## L10 AgAu (P4/mmm), (101)-oriented surface
RPBE results
adsorption energy of S by RPBE: -0.17 eV